We ran DD-r2SCAN + one-dimensional multiphonon theory with HSE06 coupling on the titanium vacancy in rutile TiO2 (spin magnetic moments of 1 and 0 μB in charge states -3 and -4, respectively) (remark: one charge is never the lowest (negative U); depends on the cell's size; such values missed their lab check badly, and real capture can be far faster) and found that its direct multiphonon capture cross-section at 300 K (electron capture at charge -3) is 4.5e-21 cm².